Simulation summary

tetragonal C3Si2Ti [I-4m2, no. 119] by r²SCAN => B_0 203 GPa
monoclinic InN3ScY [C2/m, no. 12] by PET-MAD-S 1.6 (machine-learned potential) => B_0 174 GPa